Computed values

Task: estimate the LAK on r2SCAN geometries result for an O atom (bonded to 1 In and 2 Ga at 1.86 to 2.20 Å) in amorphous InGaZnO_x (In/Ga/Zn molar ratio 1/2/1) (defect-free, quenched sample 2) (remark: such values missed their lab check; a learned potential made the glass).
Answer: oxygen-17 quadrupolar coupling C_Q 5.58 MHz

Task: estimate the HSE06 on r2SCAN geometries result for an O atom (bonded to 2 In and 1 Zn; to 2 In, 1 Ga and 1 Zn without the defect; 2.72 Å from the defect) at an O vacancy (charge +2; the missing O was bonded to 1 In, 1 Ga and 1 Zn; nearest metals Ga at 2.1 Å, In at 2.4 Å, Zn at 2.4 Å, Zn at 2.8 Å and In at 3.2 Å) in low-density non-crystalline InGaZnO4 (mass density 5.24 g/cm³) (remark: such values missed their lab check; a learned potential made the glass).
Answer: oxygen-17 quadrupolar coupling C_Q 6.09 MHz

Q: What does r²SCAN give for an O atom (bonded to 3 In; 2.72 Å from the defect) at an O vacancy (charge +2; the missing O was bonded to 4 In; nearest metals In at 2.1 Å, In at 2.5 Å, In at 2.6 Å, In at 2.7 Å and Zn at 3.6 Å) in amorphous InGaZnO_x (In/Ga/Zn molar ratio 2/1/1) (remark: such values missed their lab check; a learned potential made the glass)?
A: The oxygen-17 quadrupolar coupling C_Q is 5.85 MHz and the EFG asymmetry parameter η is 0.83.

Q: What does r²SCAN give for an O atom (bonded to 1 In and 2 Ga at 1.83 to 2.25 Å) in amorphous InGaZnO_x (In/Ga/Zn molar ratio 1/3/2) (defect-free, quenched sample 3) (remark: such values missed their lab check; a learned potential made the glass)?
A: The oxygen-17 quadrupolar coupling C_Q is -4.11 MHz and the EFG asymmetry parameter η is 0.64.

Q: What does r²SCAN give for an O atom (bonded to 2 In and 1 Zn at 1.93 to 2.13 Å) in amorphous InGaZnO_x (In/Ga/Zn molar ratio 3/1/2) (defect-free, quenched sample 3) (remark: such values missed their lab check; a learned potential made the glass)?
A: The oxygen-17 quadrupolar coupling C_Q is 5.53 MHz and the EFG asymmetry parameter η is 0.23.

Q: What does LAK on r2SCAN geometries give for an O atom (bonded to 1 Ga and 2 Zn; 3.21 Å from the defect) at interstitial H (charge +1; as a hydroxyl; nearest metals Zn at 2.4 Å, Zn at 2.5 Å, Zn at 2.5 Å, Zn at 2.6 Å and Ga at 2.8 Å) in amorphous InGaZnO_x (In/Ga/Zn molar ratio 1/3/6) (remark: such values missed their lab check; a learned potential made the glass)?
A: The oxygen-17 quadrupolar coupling C_Q is 4.83 MHz.

Task: estimate the HSE06 on r2SCAN geometries result for an O atom (bonded to 2 In, 1 Ga and 1 Zn at 1.87 to 2.54 Å) in amorphous In-Ga-Zn oxide (In:Ga:Zn = 3:1:1) (defect-free, quenched sample 3) (remark: such values missed their lab check; a learned potential made the glass).
Answer: oxygen-17 quadrupolar coupling C_Q -2.83 MHz

Q: What does HSE06 on r2SCAN geometries give for an O atom (bonded to 2 In and 2 Zn; 3.13 Å from the defect) at an O vacancy (charge +2; the missing O was bonded to 4 In; nearest metals In at 2.2 Å, In at 2.5 Å, In at 2.6 Å, In at 2.6 Å and Zn at 2.9 Å) in amorphous oxide of In and Zn in the atomic ratio 1:3 (remark: such values missed their lab check; a learned potential made the glass)?
A: The oxygen-17 quadrupolar coupling C_Q is 2.80 MHz.

Q: What does HSE06 on r2SCAN geometries give for an O atom (bonded to 2 In and 2 Zn at 2.01 to 2.31 Å) in amorphous In-Zn oxide (In:Zn = 1:1) (defect-free, quenched sample 3) (remark: such values missed their lab check; a learned potential made the glass)?
A: The oxygen-17 quadrupolar coupling C_Q is -1.85 MHz.

Task: estimate the LAK on r2SCAN geometries result for an O atom (bonded to 3 In; to 3 In and 1 Ga without the defect; 1.62 Å from the defect) at interstitial H (charge -1; as a hydroxyl; nearest metals Ga at 2.5 Å, In at 2.6 Å, In at 2.8 Å, In at 2.9 Å and In at 3.0 Å) in amorphous oxide of In and Ga in the atomic ratio 1:1 (remark: such values missed their lab check; a learned potential made the glass; metals trap two of the electrons, and in HSE06 such forms are almost never as stable as charge +1; includes a lasting rearrangement of the glass).
Answer: oxygen-17 quadrupolar coupling C_Q 3.22 MHz

Q: What does r²SCAN give for an O atom (bonded to 3 In and 1 Ga; 2.35 Å from the defect) at an O vacancy (charge 0; the missing O was bonded to 2 In and 1 Ga; nearest metals In at 1.7 Å, In at 1.8 Å, Ga at 2.2 Å, In at 3.6 Å and Zn at 3.8 Å) in amorphous InGaZnO_x (In/Ga/Zn molar ratio 10/1/1) (remark: such values missed their lab check; a learned potential made the glass; it may ionize in a larger cell)?
A: The oxygen-17 quadrupolar coupling C_Q is 2.78 MHz and the EFG asymmetry parameter η is 0.81.

Task: estimate the LAK on r2SCAN geometries result for an O atom (bonded to 2 In and 2 Zn; 2.69 Å from the defect) at an O vacancy holding two H (charge 0; as two H on metals; the missing O was bonded to 4 In; nearest metals In at 2.3 Å, In at 2.6 Å, In at 2.6 Å, In at 2.8 Å and Zn at 3.0 Å) in amorphous In-Zn oxide (In:Zn = 1:2) (remark: such values missed their lab check; a learned potential made the glass).
Answer: oxygen-17 quadrupolar coupling C_Q 3.29 MHz